Calculated properties

According to r2SCAN+rVV10, I41/a BaWO4(001) on P-4m2 AlGaAs2(001) [zincblende (100)] has a work of separation of 0.77 J/m², a shortest distance across of 2.09 Å and an interface dipole of -1.48 eV.

At the r2SCAN+rVV10 level, WSe2(0001)/CuInO2(11-20) shows a work of separation of 0.53 J/m², a shortest distance across of 2.81 Å and an interface dipole of -0.21 eV.

At the r2SCAN+rVV10 level, Re(0001) in contact with GaN(11−20) shows a spacing of 1.41 Å.

At the r2SCAN+rVV10 level, Al3Sc(111) in contact with RuO2(101) shows a spacing of 1.03 Å.

At the r2SCAN+rVV10 level, GeS(100)/monoclinic Al2O3(100) shows a work of separation of 0.41 J/m², a shortest distance across of 3.00 Å and an interface dipole of -0.09 eV.

According to r2SCAN+rVV10, P63mc GaN(11-20) on Pnma CaMnO3(010) has a work of separation of 3.31 J/m², a shortest distance across of 1.92 Å and an interface dipole of -1.15 eV.

According to r2SCAN+rVV10 with HSE06 band edges, Rh(111) on Y2Si2O7(111) (thortveitite structure) has an electron barrier of 2.84 eV.

At the r2SCAN with HSE06 band edges level, a La/AlGaSb2(110) stack (remark: this method failed a lab check: a barrier's change between two contacts on one III–V crystal; this method failed a lab check: a barrier's change between two nitrides or other such compounds on Si or Ge) shows an electron barrier of 0.14 eV and a hole barrier of 0.71 eV.

According to r2SCAN+rVV10, WB(001)/ferroelectric orthorhombic HfO2(100) (remark: this method failed a lab check: work of separation) has a work of separation of 2.22 J/m².

According to r2SCAN+rVV10, In(101) in contact with MgB-terminated MgB2(10−14) has a work of separation of 1.45 J/m², a work of adhesion (at most twice the metal's surface energy) of 1.03 J/m², a contact angle of 0 degrees and a spacing of 1.74 Å.

According to r2SCAN+rVV10 with HSE06 band edges, β-W(100)/Fe2O3(10-11) (remark: this method failed a lab check: a barrier's change between two metals on one substrate) has an electron barrier of 1.21 eV and a hole barrier of 2.23 eV.

At the r2SCAN+rVV10 level, Ti3AlC2(0001)/ZrSe3(001) shows a shortest distance across of 2.42 Å and an interface dipole of 0.06 eV.

According to dielectric-dependent PBE0, the amorphous Sc0.6Ta0.4O1.9/4H-SiC interface (remark: a learned potential made the glass) has a calculated insulator gap of 5.772 eV.

According to HSE, the C54-TiSi2(311) ∥ Si(111) interface (remark: an idealized interface; the same calculation in r2SCAN failed its lab check) has an electron barrier of 0.42 eV and a hole barrier of 0.73 eV.

According to r²SCAN, a PtIn2/Si(111) stack has an interface energy of 0.65 J/m².

According to r2SCAN+rVV10, Nb(100)/Cs2ZrCl6(100) (remark: this method failed a lab check: work of separation) has a work of separation of 0.29 J/m².